DFT results

According to r2SCAN meta-GGA, Pr2Ni3Ge5 (Ibam) has a bulk modulus of 113 GPa.
At the r2SCAN meta-GGA level, Bi1 Ca2 F1 (#14) shows a bulk modulus of 42 GPa.
According to r2SCAN+rVV10, S1 Se1 Sr2 (#166) has a bulk modulus of 50 GPa.
At the r2SCAN+rVV10 level, Bi2 In2 Te5 (#164) shows a bulk modulus of 35 GPa.